Crystal; Space group; System; Functional; Remark; a_iso(⁶⁷Zn) [MHz]; Axial hyperfine parameter b(⁶⁷Zn) (where A∥ = a + 2b) [MHz]
cubic In2O3; -; (H_i–Zn_In) defect complex, charge +1, spin 1/2, on the In site with 6 O at a mean 2.19 Å, about C1 symmetry, nucleus: Zn with 4 O at 1.97 to 2.12 Å, part of the defect, 2.61 Å from the atom with the most spin; r²SCAN on HSE06 geometries; the isotropic part lacks core polarization; -21.7; 2.43
ZnO; -; (F_O–Cu_Zn) defect complex, charge +1, spin 1/2, about Cs symmetry, nucleus: Zn with 4 O at 1.96 to 2.00 Å, 3.1 Å from the atom with the most spin, mean of 2 alike; PBEsol on HSE06 geometries; the isotropic part lacks core polarization; -2.25; -0.56
monoclinic InGaZnO4; No. 10; (N_O–F_O) defect complex, Ga and Zn ordered in rows, charge +1, spin 1/2, on the O site with 2 Ga and 2 Zn at a mean 2.03 Å and the O site with 3 In and 1 Zn at a mean 2.12 Å, about Cs symmetry, nucleus: Zn with 3 O at 1.94 to 2.15 Å, 1 N at 1.95 Å and 1 F at 2.20 Å, 1.95 Å from the atom with the most spin; DFT-HSE06; the isotropic part lacks core polarization; -27.8; -1.44
4H-SiC; No. 186; Zn_Si defect, 4H polytype, charge +1, spin 3/2, on the hexagonal site of Si, about C3v symmetry, nucleus: Zn with 4 C at 2.06 to 2.08 Å, part of the defect, 2.06 Å from the atom with the most spin; DFT-HSE06; the isotropic part lacks core polarization; -49.2; 0.01
diamond cubic Si; Fd-3m; Zn on Si's site next to interstitial F, charge 0, spin 1/2, about Cs symmetry, nucleus: Zn with 1 F at 2.07 Å and 3 Si at 2.32 to 2.51 Å, part of the defect, 2.51 Å from the atom with the most spin; DFT-HSE06; the isotropic part lacks core polarization; -29.9; 11.9